DFT results

## V_As defect in the vicinity of the interface between HfO2 and the In-terminated (001) surface of InAs, 1.9 Å into the InAs from interface 1, the upper cation-terminated (001) face of InAs against HfO2, at a site bonded to 4 In, Fermi level at the VBM of InAs, against grey As
DFT-r2SCAN results
remark: one site in one model; not checked against measurements
E_form(q = +3): 2.44 eV
E_form(q = +2): 2.48 eV
E_form(q = 0): 2.81 eV
E_form(q = -4): 6.40 eV

## amorphous In-Ga-Zn-O (In:Ga:Zn = 2:1:1), H atom (neighbours Zn at 1.85 Å (which has 4 O), Ga at 1.87 Å (4 O), In at 1.97 Å (4 O); nearest O at 2.46 and 2.58 Å) at an O vacancy holding two H (charge 0; as two H on metals; the missing O was bonded to 1 In, 2 Ga and 1 Zn; nearest metals Ga at 1.7 Å, Zn at 1.8 Å, In at 2.2 Å, Ga at 3.1 Å and In at 3.7 Å)
DFT-r2SCAN results
remark: such values missed their lab check, which had only other elements; a learned potential made the glass
quadrupolar coupling C_Q(²H): -0.032 MHz
quadrupole asymmetry parameter η: 0.67

## w-AlN with 16.7% Y on the cation sublattice, ordered as complete columns parallel to c, stress-free, Al40Y8N48 cell, lowest unconstrained path found for polarization reversal in 48 formula units
r²SCAN+rVV10 results
remark: not checked against measurements
energy barrier to polarisation reversal, ΔE_b: 76.5 meV per formula unit

## CoCp(CO)2 adsorbed on bare Cu(100), coverage 0.99 per nm², intact
r²SCAN+rVV10 results
remark: partly dissociated, with a bond stretched by over 18%
net Bader charge of the adsorbate: -0.85 e
Φ(with adsorbate) − Φ(without adsorbate): -0.13 eV